beta′-NbRu was studied in optPBE-vdW, where its electronic density of states near the Fermi level (within about 0.4 eV) equals 1.167 states/eV per atom.
Within PBEsol, tetragonal Ni5InP (No. 123) (remark: doubtful: the average over energy may be far from the value at the Fermi level itself, and can even change the other way) is found to have an electronic density of states near the Fermi level (within about 0.4 eV) of 0.419 states/eV per atom.
Within rev-vdW-DF2, antimony replacing zirconium in monoclinic ZrTiSe4 (No. 10) (1 in 4) is found to have an electronic density of states near the Fermi level (within about 0.4 eV) of 0.292 states/eV per atom.
Within BEEF-vdW, antimony replacing silicon (site 1 of 2) in orthorhombic Ti2Si3 (No. 69) (1 in 18) is found to have an electronic density of states near the Fermi level (within about 0.4 eV) of 0.411 states/eV per atom.
Within PBEsol, a neutral carbon self-interstitial in trigonal TaTi2C2Si (No. 164) (48-atom cell) is found to have an electronic density of states near the Fermi level (within about 0.4 eV) of 0.277 states/eV per atom.
hexagonal Ca2RhAl3 (No. 194) was studied in r²SCAN-L, where its electronic density of states near the Fermi level (within about 0.4 eV) equals 0.492 states/eV per atom.
Within LDA, cubic Laves phase PuRh2 is found to have an electronic density of states near the Fermi level (within about 0.4 eV) of 2.176 states/eV per atom, a spin polarisation in the vicinity of the Fermi level of 74.77 % and a maximum atom-resolved spin moment of 4.682 μ_B.
Manganese replacing copper (site 1 of 4) in monoclinic Mg3Cu8In (No. 8) (1 in 24) was studied in PBEsol, where its electronic density of states near the Fermi level (within about 0.4 eV) equals 0.412 states/eV per atom, its spin polarisation in the vicinity of the Fermi level equals -2.98 % and its maximum atom-resolved spin moment equals 3.295 μ_B.
A neutral bismuth-on-rhodium antisite in monoclinic RhPt2Bi4 (No. 12) (28-atom cell) was studied in r²SCAN+SOC, where its electronic density of states near the Fermi level (within about 0.4 eV) equals 0.480 states/eV per atom.
Within HSE06, Pd25Ge9 (P-3) is found to have an electronic density of states near the Fermi level (within about 0.4 eV) of 0.328 states/eV per atom.
Within r²SCAN+rVV10+SOC, cadmium replacing tantalum (13-fold site) in tetragonal Ta2Se (No. 129) (1 in 16) is found to have an electronic density of states near the Fermi level (within about 0.4 eV) of 0.420 states/eV per atom.
Within PBEsol, a neutral bismuth vacancy (site 1 of 2) in rhombohedral LiRuBi2O6 (No. 146) (30-atom cell) (remark: not the ground state; doubtful: the moment doesn't fit the electron count, so bands are partly filled on this k-mesh) is found to have an electronic density of states near the Fermi level (within about 0.4 eV) of 0.419 states/eV per atom, a spin polarisation in the vicinity of the Fermi level of 20.41 %, a total spin moment m_s of the cell of 3.612 μ_B and a maximum atom-resolved spin moment of 0.777 μ_B.
rhombohedral Zr2WMo3 (No. 166) was studied in PBEsol, where its electronic density of states near the Fermi level (within about 0.4 eV) equals 0.591 states/eV per atom.
hexagonal Ag3Sb (No. 194) was studied in r²SCAN, where its electronic density of states near the Fermi level (within about 0.4 eV) equals 0.262 states/eV per atom, its G_H equals 17.87 GPa, its Hill-averaged Young's modulus equals 50.17 GPa, its elastic stiffness c11 equals 104.1 GPa, its elastic stiffness c12 equals 76.69 GPa and its elastic stiffness c13 equals 76.36 GPa.
Cobalt replacing nickel in tetragonal NiGa5 (No. 140) (1 in 4) was studied in vdW-DF3-opt2 (remark: doubtful), where its electronic density of states near the Fermi level (within about 0.4 eV) equals 0.321 states/eV per atom.
Within HSE06, a neutral Zr vacancy (site 1 of 3) in Zr7TiN8 (P4/mmm) (32-atom cell) is found to have an electronic density of states near the Fermi level (within about 0.4 eV) of 0.282 states/eV per atom.
HfCr2Al5 (C2/m) was studied in PBEsol, where its electronic density of states near the Fermi level (within about 0.4 eV) equals 0.619 states/eV per atom.
Nb4AuZnC2 (P-6m2) was studied in r²SCAN+rVV10+SOC, where its electronic density of states near the Fermi level (within about 0.4 eV) equals 0.451 states/eV per atom.
Within HSE06, Li substituting for Mg in Ba2MgAg2 (P4/mbm) (1 in 6) is found to have an electronic density of states near the Fermi level (within about 0.4 eV) of 0.609 states/eV per atom.
A neutral barium vacancy (next to 9 Ba, 2 In and 2 Mg) in orthorhombic Ba6Mg2In (No. 69) (27-atom cell) was studied in LDA, where its electronic density of states near the Fermi level (within about 0.4 eV) equals 0.962 states/eV per atom.
Cadmium replacing palladium (site 1 of 2) in orthorhombic YPd4Au3 (No. 51) (1 in 16) was studied in r²SCAN, where its electronic density of states near the Fermi level (within about 0.4 eV) equals 0.312 states/eV per atom.
Ba2IrCu (R3m) was studied in r²SCAN, where its electronic density of states near the Fermi level (within about 0.4 eV) equals 0.647 states/eV per atom.
Indium replacing molybdenum (site 1 of 2) in γ'-molybdenum monocarbide (No. 194) (1 in 16) was studied in r²SCAN, where its electronic density of states near the Fermi level (within about 0.4 eV) equals 0.420 states/eV per atom.
Zr substituting for Hf (site 1 of 2) in CaHf4S8 (R-3m) (1 in 8) was studied in OFR2, where its electronic density of states near the Fermi level (within about 0.4 eV) equals 0.330 states/eV per atom.
Within OFR2, Sc2MnMoO6 (R3) is found to have an electronic density of states near the Fermi level (within about 0.4 eV) of 0.659 states/eV per atom, a spin polarisation in the vicinity of the Fermi level of -3.39 % and a maximum atom-resolved spin moment of 4.199 μ_B.
rhombohedral Sc2FeCo3 (No. 166) was studied in r²SCAN+rVV10, where its electronic density of states near the Fermi level (within about 0.4 eV) equals 0.688 states/eV per atom, its spin polarisation in the vicinity of the Fermi level equals -43.54 % and its maximum atom-resolved spin moment equals 2.596 μ_B.
trigonal Sc3Ir2Ga3 (No. 157) was studied in HSE12s, where its electronic density of states near the Fermi level (within about 0.4 eV) equals 0.485 states/eV per atom.
Within LDA, cubic PtCu3 (No. 221) is found to have an electronic density of states near the Fermi level (within about 0.4 eV) of 0.488 states/eV per atom.
Within r²SCAN+rVV10, a neutral sulfur vacancy (site 4 of 4) in trigonal Pt4S4Se3Te (No. 156) (36-atom cell) is found to have an electronic density of states near the Fermi level (within about 0.4 eV) of 0.207 states/eV per atom.
triclinic NbMoS3Se (No. 1) was studied in r²SCAN, where its electronic density of states near the Fermi level (within about 0.4 eV) equals 0.527 states/eV per atom.
Within HSE06, hafnium replacing zirconium (8-fold site) in hexagonal Zr5Ga3 (No. 193) (1 in 20) is found to have an electronic density of states near the Fermi level (within about 0.4 eV) of 0.632 states/eV per atom.
monoclinic Mo2ReS5Te (No. 8) was studied in rVV10, where its electronic density of states near the Fermi level (within about 0.4 eV) equals 0.359 states/eV per atom.